First-principles data

When an O vacancy plus added H and F near the interface between amorphous HfO2 and the amorphous In2O3 beneath it (d_int = 0.6 Å (in a-In2O3, from interface #1)) is calculated with HISS (remark: one site in one model; a lower structure may be missing; its depth differs with its charge; not checked against measurements), the binding energy (positive if bound) relative to a free H atom and a free F atom (charge +2 before and after) is 8.27 eV, the binding energy (positive if bound) relative to a free H atom and a free F atom (Fermi level at the VBM of amorphous In2O3) is 8.27 eV and the binding energy (positive if bound) relative to a free H atom and a free F atom (Fermi level at mid-gap of amorphous In2O3) is 8.27 eV.